Computed values

chalcopyrite zinc germanium arsenide
functional: DFT (PBEsol)
Voigt–Reuss–Hill shear modulus: 39.95 GPa
VRH Young's modulus: 100.3 GPa
elastic stiffness coefficient c11: 104.7 GPa
elastic stiffness coefficient c12: 50.22 GPa
elastic stiffness coefficient c13: 50.40 GPa
elastic stiffness coefficient c33: 104.5 GPa

Pb7Se6Te (R-3m)
functional: HSE06 hybrid DFT
theoretical widest gap in the density of states around EF: 0.858 eV
theoretical gap between the highest occupied and lowest unoccupied levels: 0.858 eV

Pd2Si (P-62m), Mn substituting for Si (site 1 of 2), 11.1% Mn
functional: MS-PBEl
density of states N(E) averaged over approximately EF ± 0.4 eV: 0.292 states/eV per atom
spin polarization P close to the Fermi level: 5.58 %
total spin moment ms of the cell: 4.693 Bohr magnetons
largest single-site spin moment (m_max): 4.140 Bohr magnetons

MgCd3SeSTe2 (Cm)
functional: r2SCAN meta-GGA
me*: 0.13 mₑ

W3MoCr2 (P4/mmm)
functional: HSE06 hybrid DFT
remark: doubtful: it includes the strain energy of another functional's geometry
E_form: 0.34 eV per atom

dititanium carbide (Ti2C) (Pnma), (100)-oriented surface, 19.8 Å thick
functional: BEEF-vdW
density of states N(E) averaged over approximately EF ± 0.2 eV: 0.798 states/eV per atom

CeNiSb2 (P4/nmm)
functional: DFT (PBEsol)
volume per atom: 21.9 Å3/atom

Fe2Ni (Pnma), (100)-oriented surface, 10.0 Å thick
functional: r2SCAN meta-GGA
nearest-neighbor distance averaged over all atoms: 2.427 Å
z_max − z_min of the slab's atomic positions: 8.979 Å
shortest interatomic distance: 2.358 Å

LiSc2RuO6 (P2_1/c), neutral Li-on-Ru antisite defect (LiRu), 40-atom supercell
functional: r2SCAN meta-GGA
remark: not the ground state
total spin moment ms of the cell: 5 Bohr magnetons
largest single-site spin moment (m_max): 1.201 Bohr magnetons

Pd2Te3 (R-3), (10-10) surface, 8.1 Å film
functional: r2SCAN meta-GGA
nearest-neighbor distance averaged over all atoms: 2.620 Å
z_max − z_min of the slab's atomic positions: 6.510 Å
shortest interatomic distance: 2.569 Å

calcium copper oxychloride (Ca2CuO2Cl2) (I4/mmm), (100)-oriented surface, 3.8 Å thick
functional: HSEsol
remark: doubtful
E_vac − EF: 5.41 eV

Sr2Rh4Sn3Bi (P-4m2), neutral Sn-on-Rh antisite defect (SnRh) (site 2 of 3), supercell size: 30 atoms, reference: pure elements
functional: DFT (PBEsol)
defect formation enthalpy ΔHf: 1.12 eV

Sn2Ge3SeTe4 (R3m)
functional: SCAN+rVV10
me*: 0.31 mₑ

HoPdBi (F-43m), neutral missing Pd atom (VPd), 24-atom supercell
functional: HSE06 hybrid DFT
density of states N(E) averaged over approximately EF ± 0.4 eV: 0.592 states/eV per atom
spin polarization P close to the Fermi level: -69.16 %
total spin moment ms of the cell: 30.53 Bohr magnetons
largest single-site spin moment (m_max): 4.041 Bohr magnetons

ZnIn2VO6 (P1)
functional: r2SCAN+D3(BJ)-ATM
theoretical widest gap in the density of states around EF: 1.288 eV
theoretical gap between the highest occupied and lowest unoccupied levels: 0.724 eV

Ba5Pt2In (Fmmm), In-site Cd (CdIn), sublattice concentration 1/4
functional: r2SCAN meta-GGA
substitution energy E_sub: 0.64 eV

Al5As4Sb (Cm), As-site Si (SiAs) (site 2 of 2), sublattice concentration 1/12
functional: DFT (PBEsol)
remark: doubtful
substitution energy E_sub: 1.89 eV

RbLi2YCl6 (R-3), (11-20)-oriented surface, 13.0 Å thick
functional: DFT (PBEsol)
ionization potential: 7.25 eV

USb (Fm-3m), (001) surface, 12.2 Å film
functional: r2SCAN meta-GGA
remark: doubtful: the run may have ended in a false, metastable or unconverged electronic or spin state
density of states N(E) averaged over approximately EF ± 0.2 eV: 1.769 states/eV per atom
spin polarization P close to the Fermi level: 89.62 %
largest single-site spin moment (m_max): 2.640 Bohr magnetons

Pt5Cu4 (I4/mmm), (100)-oriented surface, 8.1 Å thick
functional: HSE06 hybrid DFT
remark: doubtful: it includes the strain energy of another functional's geometry
surface formation energy: 1.70 J m-2

Mo2ReS5Te (Cm), Te-site Bi (BiTe), sublattice concentration 1/4
functional: r2SCAN+D3(BJ)
a: 16.92 Å
unit-cell edge length b: 3.199 Å
c-axis length: 6.662 Å
average bond length at the dopant site (3 nearest neighbors): 2.843 Å
change in cell volume per atom: 0.457 %

W2MoVTe8 (P3m1), neutral missing Te atom (Va_Te) (site 2 of 8), 36-atom supercell
functional: r2SCAN0
theoretical widest gap in the density of states around EF: 1.106 eV
theoretical gap between the highest occupied and lowest unoccupied levels: 1.106 eV
total spin moment ms of the cell: 5 Bohr magnetons
largest single-site spin moment (m_max): 2.285 Bohr magnetons

Zn2SnSe3S (Cm)
functional: DFT (PBEsol)
me*: 0.12 mₑ

strontium pyrotantalate (Sr2Ta2O7) (Cmcm), O-site H (HO) (site 4 of 5), sublattice concentration 1/28
functional: r2SCAN meta-GGA
a: 3.974 Å
unit-cell edge length b: 27.21 Å
c-axis length: 5.684 Å
average bond length at the dopant site (2 nearest neighbors): 2.143 Å
change in cell volume per atom: -0.281 %